Crystal, Symmetry, Functional, Energy separation between the two highest valence bands [eV]
rhombohedral Ba₃Er₄O₉, R32, DFT (r2SCAN), 0.05
monoclinic TaTeBr₉, P2₁/m, r2SCAN+rVV10, 0.00
triclinic C₂₀H₃₉N₅O₇, P1, r2SCAN+rVV10, 0.07
rhombohedral Ba₂Pb(AsO₄)₂, R3̄m, DFT (r2SCAN), 0.32